CaGeIn4Se8 (R3m), in the CaGeIn4S8 lattice by r2SCAN (remark: doubtful: a control may not isolate what it is meant to, or may not be quite as described) -> mean distance to the closest neighbouring atom 2.599 Å, Se-site bond length averaged over the 4 nearest neighbours 2.740 Å
HfNb2O7 (Pa-3), in the HfV2O7 lattice by r2SCAN -> mean distance to the closest neighbouring atom 1.846 Å, Nb-site bond length averaged over the 4 nearest neighbours 1.840 Å
Al3NAs2 (I-4m2), +4.5% equibiaxial strain in (001), other strain components zero by r2SCAN -> mean distance to the closest neighbouring atom 2.286 Å, shortest bond length from As to its first coordination sphere 2.455 Å, distance from As to its farthest first-shell neighbor 2.456 Å
ZnNi2In (Pmm2), in the ZnPt2In lattice by PBEsol -> mean distance to the closest neighbouring atom 2.651 Å, Ni-site bond length averaged over the 12 nearest neighbours 2.812 Å
Sc4SiSe3 (I4/mmm), +2% uniaxial strain along [100], other dimensions held by r2SCAN -> mean distance to the closest neighbouring atom 2.684 Å, shortest bond length from Si to its first coordination sphere 2.615 Å, distance from Si to its farthest first-shell neighbor 2.779 Å
CsAgLi2Sn2S4 (Cm), in the CsKLi2Sn2S4 lattice by PBEsol -> mean distance to the closest neighbouring atom 2.536 Å, Ag-site bond length averaged over the 14 nearest neighbours 3.373 Å
InGa3PSb3 (Pmm2), in the InAl3PSb3 lattice by r2SCAN -> mean distance to the closest neighbouring atom 2.603 Å, Ga-site bond length averaged over the 4 nearest neighbours 2.593 Å
BiSbSTeSe (Cm), +2% equibiaxial strain in (100), other strain components zero by r²SCAN+D3(BJ) -> mean distance to the closest neighbouring atom 2.792 Å, shortest bond length from Se to its first coordination sphere 2.666 Å, distance from Se to its farthest first-shell neighbor 3.240 Å
Ca3Sr3As4P2 (P-62m), in the Ba3Sr3As4P2 lattice by r2SCAN -> mean distance to the closest neighbouring atom 2.852 Å, Ca-site bond length averaged over the 6 nearest neighbours 3.258 Å
zinc-blende CdS (F-43m), +2.25% shear strain between [001] and [110] by r2SCAN -> mean distance to the closest neighbouring atom 2.543 Å, shortest bond length from Cd to its first coordination sphere 2.543 Å, distance from Cd to its farthest first-shell neighbor 2.549 Å
Se2Br (C2/m), on the lattice of Se2Cl by r²SCAN+D3(BJ) -> mean distance to the closest neighbouring atom 2.546 Å, Br-site bond length averaged over the 2 nearest neighbours 2.711 Å
Al4AsSb3 (P-4m2), [100] axis strained by +2%, remaining dimensions unchanged by r2SCAN -> mean distance to the closest neighbouring atom 2.620 Å, shortest bond length from Sb to its first coordination sphere 2.664 Å, distance from Sb to its farthest first-shell neighbor 2.683 Å